Crystal  Functional  Remark  Energy change on dissociation at 0 K [eV]
gas-phase dissociation GeMeF3⁻ → GeMeF2 + F⁻  ωB97M-V//ωB97X-D3(BJ)  not checked against measurements  2.59